DFT (PBEsol) predicts that neutral interstitial lithium (Li_i) in Ba3Sc2O7 (I4/mmm) (cell size N_atoms = 60) (remark: doubtful: a missing or small moment may come from starting with too little spin, or none) has a density of states within about 0.4 eV of the Fermi level of 0.896 states/eV per atom.

HISS predicts that CrFe5Ni6 (C2/m) (remark: doubtful: the cells may be in different spin or electronic states, so their differences needn't come from the stated change) has a density of states within about 0.4 eV of the Fermi level of 0.305 states/eV per atom, a spin polarisation near the Fermi level of -34.78 % and a largest spin moment on one atom of 3.378 μB.